[HSE06 hybrid DFT] AlIn2N3 [P63mc, hexagonal], Ge_{Al}, substitution level 1/8 (remark: doubtful: it includes the strain energy of another functional's geometry): substitution energy = 3.32 eV
[r2SCAN+SOC] Pt2Ir7La3 [C2/m, monoclinic], Hf_{La} (16-fold site), substitution level 1/9 (remark: doubtful: it includes the strain energy of another functional's geometry): substitution energy = 0.18 eV
[MACE-MPA-0 (machine-learned potential)] MgCu2SiS4 [Pmn21], Mo substituting for Si, 1 in 4: substitution energy = 1.51 eV
[DFT (PBEsol)] alpha-V2Cu3O8 [P-1, triclinic], Sn_{V}, substitution level 1/4 (remark: doubtful): substitution energy = 4.58 eV
[PET-MAD-S 1.6 (machine-learned potential)] AuY8Ge5 [I-4, tetragonal], Ga_{Ge} (site 1 of 2), substitution level 1/10: substitution energy = 1.02 eV
[DFT-LDA] Cd2Zn2S3Te [Pm], Ga substituting for Zn (next to 3 S and 1 Te), 1 in 8: substitution energy = 1.04 eV
[DFT (PBEsol)] SnNiFeO4 [Imma, orthorhombic], Bi_{Fe}, substitution level 1/4: substitution energy = 1.10 eV
[DFT-LDA] tetragonal TiZn2O4, Ag_{Zn} (6-fold site), substitution level 1/8 (remark: doubtful: it includes the strain energy of another functional's geometry): substitution energy = 3.87 eV
[SevenNet-0 (machine-learned potential)] Al2CO [I-42d, tetragonal], F_{O}, substitution level 1/8: substitution energy = 1.26 eV
[OFR2] TiCrN2 [P-3m1], In substituting for Cr (site 2 of 2), 1 in 12 (remark: not the ground state; doubtful: it includes the strain energy of another functional's geometry): substitution energy = 2.13 eV
[PET-MAD-S 1.6 (machine-learned potential)] AlTi2C MAX phase, Cl_{C}, substitution level 1/8: substitution energy = 1.54 eV
[PET-OMat-S (machine-learned potential)] PtTiTe4 [P-3m1, trigonal], Sb_{Pt}, substitution level 1/4 (remark: doubtful: it includes the strain energy of another functional's geometry): substitution energy = 1.48 eV
[DFT (PBEsol)] IrSr4O6 [R-3c, rhombohedral], Sn_{Ir}, substitution level 1/4: substitution energy = -2.42 eV
[r2SCAN+D3(BJ)] SnIn3AuSb [Pmm2, orthorhombic], Ga_{Sn}, substitution level 1/4 (remark: doubtful: it includes the strain energy of another functional's geometry): substitution energy = -0.20 eV
[OFR2] alpha-GaAgO2, Fe_{Ga}, substitution level 1/13 (remark: doubtful: it includes the strain energy of another functional's geometry): substitution energy = 1.69 eV
[DFT (PBEsol)] SnS2 [I41/amd, tetragonal], Ru_{Sn}, substitution level 1/8 (remark: doubtful): substitution energy = 0.73 eV
[r2SCAN meta-GGA] WNa6P4 [P63mc, hexagonal], S_{P} (7-fold site), substitution level 1/16: substitution energy = -0.80 eV
[HSE06 hybrid DFT] Al6P2As3Sb [P3m1, trigonal], Ge_{As} (site 3 of 3), substitution level 1/9: substitution energy = 2.04 eV
[HSE06 hybrid DFT] Al2MoWN4 [P3m1, trigonal], C_{N} (next to 4 Al), substitution level 1/16 (remark: doubtful: it includes the strain energy of another functional's geometry): substitution energy = 4.50 eV
[r2SCAN meta-GGA] SrMo2Si2C [P4/mmm], P substituting for C, 1 in 4: substitution energy = 0.22 eV
[PET-OMat-S (machine-learned potential)] Pt5TiP [P4/mmm, tetragonal], Te_{P}, substitution level 1/4: substitution energy = 2.25 eV
[mBEEF] B2 CuPd [Pm-3m, cubic], Re_{Pd}, substitution level 1/16 (remark: doubtful: it includes the strain energy of another functional's geometry): substitution energy = 2.25 eV
[DFT (PBEsol)] BaSbAs [P3m1, trigonal], Ni_{As}, substitution level 1/9: substitution energy = 0.47 eV
[r2SCAN+SOC] Y2RhSi3 [P63/mmc], Zr substituting for Y (next to 12 Si), 1 in 8: substitution energy = 0.60 eV
[HSE06 hybrid DFT] SnPd7P2Te2 [I4/mmm, tetragonal], Sb_{Te}, substitution level 1/4: substitution energy = 0.14 eV
[HSE06 hybrid DFT] MgRb3H5 [I4/mcm, tetragonal], Bi_{Mg}, substitution level 1/4 (remark: doubtful: it includes the strain energy of another functional's geometry): substitution energy = 2.91 eV
[DFT (PBEsol)] AlTa5Si2 [Fmmm, orthorhombic], In_{Al}, substitution level 1/4: substitution energy = 1.20 eV
[MACE-MPA-0 (machine-learned potential)] CrFe2Al [P4/mmm], W substituting for Cr, 1 in 8: substitution energy = 0.04 eV
[PET-OMat-S (machine-learned potential)] AgTi3S6 [P-31c, trigonal], Se_{S}, substitution level 1/24: substitution energy = 0.32 eV
[SevenNet-0 (machine-learned potential)] rutile IrO2, Cd_{Ir}, substitution level 1/8: substitution energy = 0.14 eV
[DFT (PBEsol)] PtPd9Sn2 [P4/mmm], Si substituting for Sn, 1 in 8: substitution energy = 0.38 eV
[PET-OMAD-S (machine-learned potential)] TiZrTe4 [P2/m, monoclinic], In_{Ti}, substitution level 1/4 (remark: doubtful: it includes the strain energy of another functional's geometry): substitution energy = 2.14 eV